compound, space group, theory, onset of direct absorption at 1 per μm [eV], computed onset above band gap [eV], onset of direct absorption at 10 per μm [eV], direct absorption at 589 nm [per μm], efficiency of an ideal solar cell 0.5 μm thick by direct absorption [%]
NiCr2O4 (nickel chromite), Ima2, r2SCAN+U shifted to the HSE06 gap, 3.72, 0.04, 4.19, 0.00, 0.4